Simulation summary

When Ga₃AlAsSb₃ (Cm) is calculated with DFT-r2SCAN, the cell volume per atom is 27 Å^3/atom.